First-principles data

compound  symmetry  system  theory  remark  result
WRu12  Im-3  substitutional Au on the Ru site, on 1 of 24 sublattice sites  mBEEF  -  density of electronic states g(E) within roughly 0.4 eV on either side of the Fermi level 1.051 states/eV per atom
La2Pt3InSi4  C222  Ge substituting for Si (site 3 of 3), 1 in 12  r2SCAN  -  density of electronic states g(E) within roughly 0.4 eV on either side of the Fermi level 0.298 states/eV per atom
Ba2ZrFeO6  I4/mmm  -  r2SCAN  -  density of electronic states g(E) within roughly 0.4 eV on either side of the Fermi level 0.164 states/eV per atom; degree of spin polarisation around E_F 98.52 %; largest single-site spin moment (m_max) 3.464 μ_B
Mo3B2  P4/mbm  substitutional Rh on the Mo site (6-fold site), on 1 of 18 sublattice sites  PBEsol  -  density of electronic states g(E) within roughly 0.4 eV on either side of the Fermi level 0.513 states/eV per atom
Sc2HfB6  P6/mmm  neutral native B interstitial, calculated in a cell of 27 atoms  rMS-RPBEl  -  density of electronic states g(E) within roughly 0.4 eV on either side of the Fermi level 0.178 states/eV per atom
Y2CuGeBi  P6_3/mmc  substitutional Ta on the Y site, on 1 of 12 sublattice sites  PBEsol  -  density of electronic states g(E) within roughly 0.4 eV on either side of the Fermi level 0.360 states/eV per atom
Mg5In6Ga  Immm  -  r2SCAN  -  density of electronic states g(E) within roughly 0.4 eV on either side of the Fermi level 0.367 states/eV per atom
Ba2Ir2SnSi  P4mm  -  PBEsol  -  density of electronic states g(E) within roughly 0.4 eV on either side of the Fermi level 0.585 states/eV per atom
Ti2WMoC3  P1  substitutional Nb on the Mo site, on 1 of 4 sublattice sites  PBEsol  -  density of electronic states g(E) within roughly 0.4 eV on either side of the Fermi level 0.362 states/eV per atom
Au2Cu2Sn3Bi  P3m1  neutral Cu-on-Au antisite (next to 3 Bi, 2 Cu and 3 Sn), calculated in a cell of 32 atoms  r2SCAN+rVV10  -  density of electronic states g(E) within roughly 0.4 eV on either side of the Fermi level 0.399 states/eV per atom
Mg2InN  R-3m  -  SOGGA  doubtful  density of electronic states g(E) within roughly 0.4 eV on either side of the Fermi level 0.238 states/eV per atom
Ni8Cu  I4/mmm  -  v2-sregTM  -  density of electronic states g(E) within roughly 0.4 eV on either side of the Fermi level 1.283 states/eV per atom; degree of spin polarisation around E_F -67.97 %; largest single-site spin moment (m_max) 0.600 μ_B